compound; system; theory; remark; ²H quadrupole coupling constant C_Q [MHz]; asymmetry parameter η of the electric field gradient tensor
amorphous InGaZnO4; "H atom (of a hydroxyl; nearest O at 0.970 and 2.75 Å; its O has In at 2.18 Å (which has 5 O), In at 2.23 Å (6 O), In at 2.52 Å (6 O)) at interstitial H (charge +1; as a hydroxyl; nearest metals In at 2.6 Å, In at 2.6 Å, In at 2.8 Å, Ga at 3.3 Å and In at 3.3 Å)"; r²SCAN; "such values missed their lab check, which had only other elements; a learned potential made the glass"; 0.292; 0.06